Compound  Symmetry  Case  Functional  300 K emission peak width (FWHM) for capture of a VBM hole by the -2 charge state [eV]
Rb2WO4  #12  substitutional Co on the W site (CoW)  r2SCAN with HSE06 band edges  0.66